r2SCAN+D3(BJ) gives C5H3I2N (Fmm2) (uniaxially strained by +0.75% along [100]) a calculated band gap of 3.20 eV. DFT-r2SCAN predicts that Zn2Pb2SSe2Te (Amm2) has a heat of formation of -0.51 eV per atom.